Computed values

Task: estimate the PBEsol+DMFT result for MoNW (P4/nmm) (on the lattice of VMoN).
Answer: largest persistent d-electron local moment in the paramagnet 0.016 μB, highest instantaneous on-site magnetic moment of the d electrons 1.699 μB and quasiparticle mass renormalisation 1.050

Q: What does PBEsol+DMFT give for hcp cobalt (+3% shear strain between [1-100] and [0001])?
A: The largest persistent d-electron local moment in the paramagnet is 0.637 μB, the highest instantaneous on-site magnetic moment of the d electrons is 1.581 μB and the quasiparticle mass renormalisation is 1.988.

Q: What does PBEsol+DMFT give for HfI6V (C2/m) (+1.5% biaxial strain in the (0001) plane, other dimensions held)?
A: The largest persistent d-electron local moment in the paramagnet is 2.992 μB and the highest instantaneous on-site magnetic moment of the d electrons is 3.130 μB.

Q: What does PBEsol+DMFT give for Pd4GeSi (P4/mmm)?
A: The largest persistent d-electron local moment in the paramagnet is 0.018 μB, the highest instantaneous on-site magnetic moment of the d electrons is 0.756 μB and the quasiparticle mass renormalisation is 1.020.

Task: estimate the PBEsol+DMFT result for ScRu2Ga (Fm-3m).
Answer: largest persistent d-electron local moment in the paramagnet 0.151 μB, highest instantaneous on-site magnetic moment of the d electrons 1.470 μB and quasiparticle mass renormalisation 1.188

Q: What does PBEsol+DMFT give for Cu2Ti (Cmcm)?
A: The largest persistent d-electron local moment in the paramagnet is 0.318 μB, the highest instantaneous on-site magnetic moment of the d electrons is 1.693 μB and the quasiparticle mass renormalisation is 1.371.

Q: What does PBEsol+DMFT give for Ta2Ti4W3 (P-3m1)?
A: The largest persistent d-electron local moment in the paramagnet is 0.187 μB, the highest instantaneous on-site magnetic moment of the d electrons is 1.619 μB and the quasiparticle mass renormalisation is 1.094.

Task: estimate the PBEsol+DMFT result for NiAl (nickel monoaluminide) (P213).
Answer: largest persistent d-electron local moment in the paramagnet 0.026 μB, highest instantaneous on-site magnetic moment of the d electrons 0.948 μB and quasiparticle mass renormalisation 1.155